thermal atomic layer deposition of rhodium on Rh(111) from alternating pulses of Rh(hfac)(CO)2 and Al(CH3)3, doses: 10 Pa for 2 s then 100 Pa for 10 s, with 5 s purges, hfac: hexafluoroacetylacetonate
functional: a mean-field microkinetic model on RPBE//rev-vdW-DF2 (worse than guessing on published processes)
remark: this model missed its lab check; the model has no sink for the precursor's carbon, so any that stays limits growth; saturation is unsure, as dense layers rebuild the surface; no growth of Rh, with solid RhAl favoured; that may be false, as this functional puts deposition too far uphill
net Rh growth per cycle (300 °C): 0.00 atoms/nm²